DFT results

r2SCAN run on V-Fe compound VFe8 in No. 139 finished: interband contribution to ε_2 at 3 eV = 19, interband contribution to ε_2 at 5 eV = 6.3
r2SCAN run on Hf2BiP (hafnium bismuth phosphide) in No. 194 finished: interband contribution to ε_2 at 3 eV = 16, interband contribution to ε_2 at 5 eV = 9.1
r2SCAN run on CoNi2PdN in P4/mmm finished: interband contribution to ε_2 at 3 eV = 10, interband contribution to ε_2 at 5 eV = 8.4
r2SCAN run on ScFe2P2 (scandium iron phosphide) in No. 139 finished: interband contribution to ε_2 at 3 eV = 10, interband contribution to ε_2 at 5 eV = 9.3